Simulation summary

We ran HSE06@PBE on monoclinic HfGeSi2O8 (Pm, monoclinic) and found that its calculated E_g^dir is 3.917 eV. We ran DFT (PBE) on Ti2CSn MAX phase (P6_3/mmc, hexagonal) and found that its electronic DOS in a window of about ±0.2 eV centered on the Fermi energy is 0.475 states/eV per atom. When monoclinic NiN6H12O4 (C2/m, monoclinic) (+3.6% axial strain along [010] at fixed cross-section) is calculated with rev-vdW-DF2 (remark: doubtful), the CBM effective mass is 5.07 m_e. When a nanosheet of HfTiSe4 (+2.25% equibiaxial in-plane strain) is calculated with PW91, the ionization energy is 5.58 eV. We ran PET-MAD-S 1.6 (machine-learned potential) on InGa2B3N6 (P3m1) and found that its cell volume per atom is 9.2 Å³/atom. We ran DFT (PBEsol) on monoclinic InGaAl4N6 (Cm, monoclinic) (-0.75% uniaxial strain parallel to [010]) and found that its cell volume per atom is 11.3 Å³/atom. We ran DFT-LDA on HfZr2WF12 (R-3m) (-1.5% uniaxial strain along [1-100]) and found that its lattice parameter c is 24.14 Å, its theoretical density is 4.874 g/cm^3, its mean nearest-neighbor separation is 2.016 Å, its shortest W–neighbor distance in the first coordination shell is 2.014 Å, its longest W bond length in the first coordination shell is 2.018 Å and its avg. transverse strain ε_T is 0.856 %. We ran PBEsol+U on tetragonal La2MoO6 (I-42m, tetragonal) (remark: doubtful) and found that its hole effective mass m_h* harmonically averaged over directions is 2.268 m_e.